DFT results

wurtzite GaN (P6_3mc, No. 186), Ir interstitial (Ir_i), charge +3, atom: Ga with 4 N at 1.81 to 2.10 Å and 1 Ir at 2.33 Å, 2.3 Å from the defect | HSE06 ΔSCF on r2SCAN geometries (remark: such values missed their lab check, which had only other elements) | Ga 2p core-level binding energy shift from the defect-free crystal: 2.08 eV
a-Al2O3-coated a-InGa3Zn2O8, Ga atom (bonded to 5 O at 1.86 to 2.04 Å; 2.8 Å from the defect's centre; 1.0 Å into the amorphous InGa3Zn2O8 from the interface) at interstitial O (charge 0; 0.9 Å into the amorphous InGa3Zn2O8 from the interface) in a stack | HSE06 ΔSCF (remark: atoms' shifts narrowly missed their lab check; one small model of the interface) | XPS binding-energy shift of Ga 2p from the same atom's defect-free value: 0.17 eV
amorphous In-Ga-Zn oxide (In:Ga:Zn = 1:3:6), Ga atom (with a share of the trapped electrons; neighbours O at 1.92, 1.93 and 1.94 Å; nearest metal Zn at 2.41 Å; 3.89 Å from the defect) at an O vacancy holding one H (charge -1; as H on metal; the missing O was bonded to 1 Ga and 3 Zn; nearest metals Ga at 1.8 Å, Zn at 2.0 Å, Zn at 2.0 Å, Zn at 2.6 Å and In at 3.3 Å) | HSE06 ΔSCF on r2SCAN geometries (remark: not checked against measurements; a learned potential made the glass; it may ionize in a larger cell; metals trap two of the electrons, and in HSE06 such forms are almost never as stable as charge +1; without the cell's charged background, about 0.2 eV higher per unit of positive charge) | Ga 2p core-level binding energy shift relative to the Ga average in the defect-free film: -0.96 eV
zinc-blende GaAs (F-43m), N on As's site next to Se on As's site, charge +1, atom: Ga with 1 N at 2.03 Å, 2 As at 2.48 Å and 1 Se at 2.65 Å, 2.0 Å from the defect | HSE06 ΔSCF on r2SCAN geometries (remark: such values missed their lab check, which had only other elements; one k-point can split like atoms by about 0.3 eV) | Ga 2p core-level binding energy shift from the defect-free crystal: 0.89 eV
SiO2 on the polar planes of GaN, Ga atom (bonded to 3 O at 1.76 to 2.05 Å and 1 N at 1.96 Å; 1.8 Å from the defect's centre; 1.4 Å into the amorphous SiO2 from the interface at the N face (000-1) of GaN) at an O vacancy (charge +2; 1.7 Å into the amorphous SiO2 from the interface at the N face (000-1) of GaN) in a stack | r2SCAN ΔSCF on HSE06 geometries (remark: atoms' shifts narrowly missed their lab check; one small model of the interface; atoms move off their sites; includes this model's interface dipole) | Ga 2p XPS chemical shift relative to the average binding energy inside defect-free GaN: 2.39 eV
amorphous mixed oxide of indium, gallium and zinc in the atomic proportions 1:4:1, Ga atom (neighbours O at 1.83, 1.85, 1.87 and 1.91 Å; nearest metal Ga at 3.19 Å; 2.42 Å from the defect) at interstitial H (charge +1; as a hydroxyl; nearest metals Ga at 2.3 Å, Zn at 2.3 Å, Ga at 2.4 Å, Ga at 2.5 Å and In at 2.8 Å) | HSE06 ΔSCF on r2SCAN geometries (remark: not checked against measurements; a learned potential made the glass; without the cell's charged background, about 0.2 eV higher per unit of positive charge) | Ga 2p core-level binding energy shift relative to the Ga average in the defect-free film: 0.55 eV
amorphous GaZnO_x (Ga/Zn = 1/1), Ga atom (with a share of the trapped electrons; neighbours O at 1.83, 1.87 and 1.92 Å; nearest metal Zn at 2.48 Å; 1.68 Å from the defect) at an O vacancy (charge 0; the missing O was bonded to 1 Ga and 2 Zn; nearest metals Zn at 1.4 Å, Ga at 1.7 Å, Zn at 1.9 Å, Ga at 3.1 Å and Ga at 3.4 Å) | r2SCAN ΔSCF (remark: not checked against measurements; a learned potential made the glass) | Ga 2p core-level binding energy shift relative to the Ga average in the defect-free film: -0.41 eV
amorphous mixed oxide of indium, gallium and zinc in the atomic proportions 1:3:2, Ga atom (with a share of the trapped electrons; neighbours O at 1.92, 1.93 and 1.94 Å; nearest metal Zn at 2.56 Å; 1.55 Å from the defect) at an O vacancy (charge 0; the missing O was bonded to 2 Ga and 2 Zn; nearest metals Zn at 1.5 Å, Ga at 1.5 Å, Zn at 2.3 Å, Ga at 2.3 Å and Ga at 3.5 Å) | r2SCAN ΔSCF (remark: not checked against measurements; a learned potential made the glass) | Ga 2p core-level binding energy shift relative to the Ga average in the defect-free film: -0.58 eV
amorphous Ga-Zn oxide (Ga:Zn = 1:5), metal with a share of the trapped electrons at an O vacancy (charge 0) | r2SCAN ΔSCF (remark: not checked against measurements; a learned potential made the glass) | average Ga 2p binding energy shift for 17 sites occupied by Ga, with respect to the Ga average in the defect-free film: -0.32 eV | lowest Ga 2p chemical shift from the mean gallium binding energy in the defect-free film (17 sites where the atom is gallium): -0.81 eV | shift in Ga 2p core-electron binding energy (ΔCEBE) from the Ga average of the film without defects, maximum of 17 gallium sites: 0.06 eV | Ga 2p XPS BE shift variability between sites where the probed atom is Ga (1 SD, n = 17): 0.27 eV
amorphous GaZnO_x (Ga/Zn = 2/1), Ga atom (with a share of the trapped electrons; neighbours O at 1.88, 1.99, 2.09 and 2.12 Å; nearest metal Ga at 2.52 Å; 2.5 Å from the defect) at interstitial H (charge -1; as a hydroxyl; nearest metals Ga at 2.4 Å, Ga at 2.5 Å, Ga at 2.6 Å, Ga at 2.8 Å and Zn at 3.0 Å) | LAK ΔSCF on r2SCAN geometries (remark: not checked against measurements; a learned potential made the glass; metals trap two of the electrons; includes a lasting rearrangement of the glass; without the cell's charged background, about 0.2 eV higher per unit of positive charge) | Ga 2p core-level binding energy shift relative to the Ga average in the defect-free film: -0.27 eV
a-Al2O3-coated a-InGaZnO4, Ga atom (bonded to 4 O at 1.82 to 1.87 Å; 1.8 Å from the defect's centre; 2.5 Å into the amorphous InGaZnO4 from the interface) at an O vacancy (charge +2; 3.9 Å into the amorphous InGaZnO4 from the interface) in a stack | PBEsol ΔSCF on HSE06 geometries (remark: atoms' shifts narrowly missed their lab check; one small model of the interface; includes a wider rearrangement of the stack; an unsure alignment) | XPS binding-energy shift of Ga 2p from the same atom's defect-free value: 0.00 eV | initial-state Ga 2p binding energy shift relative to the same atom in the defect-free structure: 0.02 eV | final-state relaxation contribution to the Ga 2p BE shift vs. the same atom with no defect: -0.02 eV
beta-Ga2O3, complex of a C dopant on an O site and a Zr dopant on a Ga site (C_O–Zr_Ga), charge -1, on the Ga site with 6 O at 1.94 to 2.08 Å and the O site with 4 Ga at 1.87 to 2.08 Å, atom: Ga with 1 C at 1.93 Å and 5 O at 1.93 to 2.46 Å, 1.9 Å from the defect | r2SCAN ΔSCF (remark: such values missed their lab check, which had only other elements) | Ga 2p XPS chemical shift vs. the equivalent site in the defect-free crystal: -1.06 eV | Ga 2p core-level shift with respect to the site-averaged pristine bulk value: -1.10 eV | initial-state contribution to the Ga 2p core-level shift relative to the same site in the perfect crystal: -0.71 eV | core-hole screening component of the gallium 2p XPS chemical shift vs. the same crystallographic site in the defect-free crystal: -0.35 eV
amorphous InGaO_x (In/Ga = 2/1), Ga atom (with a share of the trapped electrons; neighbours O at 1.90, 1.90 and 1.91 Å; nearest metal In at 2.76 Å; 1.7 Å from the defect) at an O vacancy holding one H (charge -1; as H on metal; the missing O was bonded to 1 In and 2 Ga; nearest metals Ga at 1.7 Å, Ga at 1.9 Å, In at 1.9 Å, In at 3.2 Å and In at 3.3 Å) | LAK ΔSCF on r2SCAN geometries (remark: not checked against measurements; a learned potential made the glass; it may ionize in a larger cell; metals trap two of the electrons, and in HSE06 such forms are almost never as stable as charge +1; without the cell's charged background, about 0.2 eV higher per unit of positive charge) | Ga 2p core-level binding energy shift relative to the Ga average in the defect-free film: -0.59 eV
amorphous InGaO_x (In/Ga = 1/2), Ga atom (with a share of the trapped electrons; neighbours O at 1.90, 1.90 and 1.91 Å; nearest metal Ga at 2.39 Å; 2.25 Å from the defect) at an O vacancy holding one H (charge -1; as H on metal; the missing O was bonded to 3 Ga; nearest metals Ga at 1.9 Å, Ga at 2.2 Å, Ga at 2.5 Å, Ga at 2.5 Å and Ga at 2.9 Å) | r2SCAN ΔSCF (remark: not checked against measurements; a learned potential made the glass; metals trap two of the electrons, and in HSE06 such forms are almost never as stable as charge +1; includes a lasting rearrangement of the glass; without the cell's charged background, about 0.2 eV higher per unit of positive charge) | Ga 2p core-level binding energy shift relative to the Ga average in the defect-free film: -0.64 eV
amorphous In-Ga oxide (In:Ga = 1:5), Ga atom (with a share of the trapped electrons; neighbours O at 1.82, 1.86 and 1.91 Å; nearest metal Ga at 2.43 Å; 1.27 Å from the defect) at an O vacancy (charge 0; the missing O was bonded to 1 In and 2 Ga; nearest metals Ga at 1.3 Å, Ga at 1.8 Å, In at 2.4 Å, Ga at 3.3 Å and Ga at 3.6 Å) | LAK ΔSCF on r2SCAN geometries (remark: not checked against measurements; a learned potential made the glass) | Ga 2p core-level binding energy shift relative to the Ga average in the defect-free film: -1.07 eV
amorphous InGaZnO4 capped with amorphous SiO2 (model no. 2), Ga atom (bonded to 3 O at 1.82 to 1.96 Å and 1 N at 1.91 Å; bonded to the added N; 4.1 Å into the amorphous InGaZnO4 from the interface) at an O vacancy with added N (charge +1; 2.2 Å into the amorphous InGaZnO4 from the interface) in a stack | r2SCAN ΔSCF on HSE06 geometries (remark: atoms' shifts narrowly missed their lab check; one small model of the interface; includes a wider rearrangement of the stack; atoms move off their sites) | XPS binding-energy shift of Ga 2p from the same atom's defect-free value: 0.39 eV
amorphous InGaO_x (In/Ga = 3/1), nearest metal to an H on metal at interstitial H (charge -1) | r2SCAN ΔSCF (remark: not checked against measurements; a learned potential made the glass; without the cell's charged background, about 0.2 eV higher per unit of positive charge; some sites include a lasting rearrangement of the glass; most sites probably have a lower form) | average Ga 2p binding energy shift for 8 sites occupied by Ga, with respect to the Ga average in the defect-free film: -0.31 eV | lowest Ga 2p chemical shift from the mean gallium binding energy in the defect-free film (8 sites where the atom is gallium): -0.61 eV | shift in Ga 2p core-electron binding energy (ΔCEBE) from the Ga average of the film without defects, maximum of 8 gallium sites: 0.07 eV | mean core-level binding-energy shift ΔE_B of Ga 2p (4 sites bonded to 3 O and 1 H, zero at the Ga average of the defect-free film): -0.17 eV | mean core-level binding-energy shift ΔE_B of Ga 2p (4 sites bonded to 4 O and 1 H, zero at the Ga average of the defect-free film): -0.44 eV
a-Al2O3-coated a-InGaZn4O7, Ga atom (bonded to 3 O at 1.87 to 1.91 Å and 1 N at 1.90 Å; bonded to the added N; 2.6 Å into the amorphous InGaZn4O7 from the interface) at an O vacancy with added N (charge -1; 0.9 Å into the amorphous InGaZn4O7 from the interface) in a stack | PBEsol ΔSCF on HSE06 geometries (remark: atoms' shifts narrowly missed their lab check; one small model of the interface) | XPS binding-energy shift of Ga 2p from the same atom's defect-free value: -0.77 eV | initial-state Ga 2p binding energy shift relative to the same atom in the defect-free structure: -0.63 eV | final-state relaxation contribution to the Ga 2p BE shift vs. the same atom with no defect: -0.14 eV
coherent epitaxial film of Al0.25Ga0.75N on the (0001) surface of GaN, Ga atom (bonded to 3 N at 1.95 to 2.00 Å; 1.9 Å from the defect's centre; 4.1 Å into the GaN from the interface at the N face (000-1) of GaN) at an N vacancy (charge 0; spin moment 1 μB; 3.6 Å into the GaN from the interface at the N face (000-1) of GaN) in a stack | PBEsol ΔSCF on HSE06 geometries (remark: atoms' shifts narrowly missed their lab check; one small model of the interface; the alloy is an ordered stand-in; the mean of any spin-split line; includes a move of the unpaired electrons, which photoemission may not show) | Ga 2p XPS chemical shift relative to the average binding energy inside defect-free GaN: -0.23 eV
amorphous mixed oxide of indium, gallium and zinc in the atomic proportions 2:3:1, Ga atom (neighbours O at 1.85, 1.92, 1.94 and 2.00 Å; H at 1.70 Å; nearest metal Ga at 2.90 Å; 1.7 Å from the defect) at interstitial H (charge -1; as H on metal; nearest metals Ga at 1.7 Å, Zn at 1.8 Å, Ga at 2.7 Å, Ga at 3.1 Å and In at 3.2 Å) | LAK ΔSCF on r2SCAN geometries (remark: not checked against measurements; a learned potential made the glass; usually not the lowest form at this charge; without the cell's charged background, about 0.2 eV higher per unit of positive charge) | Ga 2p core-level binding energy shift relative to the Ga average in the defect-free film: -0.11 eV
low-density a-InGaZnO4 (ρ = 4.75 g/cm³), nearest metal to an H on metal at an O vacancy holding one H (charge +1) | LAK ΔSCF on r2SCAN geometries (remark: not checked against measurements; a learned potential made the glass; without the cell's charged background, about 0.2 eV higher per unit of positive charge; some sites include a lasting rearrangement of the glass) | average Ga 2p binding energy shift for 13 sites occupied by Ga, with respect to the Ga average in the defect-free film: 0.34 eV | lowest Ga 2p chemical shift from the mean gallium binding energy in the defect-free film (13 sites where the atom is gallium): -0.09 eV | shift in Ga 2p core-electron binding energy (ΔCEBE) from the Ga average of the film without defects, maximum of 13 gallium sites: 0.94 eV
amorphous GaZnO_x (Ga/Zn = 5/1), nearest metal to an H on metal at an O vacancy holding two H (charge 0) | LAK ΔSCF on r2SCAN geometries (remark: not checked against measurements; a learned potential made the glass; some sites include a lasting rearrangement of the glass) | average Ga 2p binding energy shift for 16 sites occupied by Ga, with respect to the Ga average in the defect-free film: -0.11 eV | lowest Ga 2p chemical shift from the mean gallium binding energy in the defect-free film (16 sites where the atom is gallium): -0.48 eV | shift in Ga 2p core-electron binding energy (ΔCEBE) from the Ga average of the film without defects, maximum of 16 gallium sites: 0.21 eV | Ga 2p XPS BE shift variability between sites where the probed atom is Ga (1 SD, n = 16): 0.21 eV | mean core-level binding-energy shift ΔE_B of Ga 2p (6 sites bonded to 3 O and 1 H, zero at the Ga average of the defect-free film): -0.10 eV | mean core-level binding-energy shift ΔE_B of Ga 2p (3 sites bonded to 3 O and 2 H, zero at the Ga average of the defect-free film): 0.15 eV
amorphous mixed oxide of indium, gallium and zinc in the atomic proportions 1:1:2, Ga atom (with a share of the trapped electrons; neighbours O at 1.90, 1.92 and 1.93 Å; nearest metal Ga at 2.54 Å; 1.48 Å from the defect) at an O vacancy (charge 0; the missing O was bonded to 2 Ga and 1 Zn; nearest metals Ga at 1.5 Å, Ga at 1.7 Å, Zn at 2.0 Å, Zn at 3.5 Å and Ga at 3.6 Å) | r2SCAN ΔSCF (remark: not checked against measurements; a learned potential made the glass) | Ga 2p core-level binding energy shift relative to the Ga average in the defect-free film: -0.21 eV
amorphous mixed oxide of indium, gallium and zinc in the atomic proportions 2:1:3, metal with a share of the trapped electrons at an O vacancy (charge 0) | HSE06 ΔSCF on r2SCAN geometries (remark: not checked against measurements; a learned potential made the glass; some sites may ionize in a larger cell) | average Ga 2p binding energy shift for 7 sites occupied by Ga, with respect to the Ga average in the defect-free film: -0.67 eV | lowest Ga 2p chemical shift from the mean gallium binding energy in the defect-free film (7 sites where the atom is gallium): -1.41 eV | shift in Ga 2p core-electron binding energy (ΔCEBE) from the Ga average of the film without defects, maximum of 7 gallium sites: -0.41 eV | Ga 2p XPS BE shift variability between sites where the probed atom is Ga (1 SD, n = 7): 0.34 eV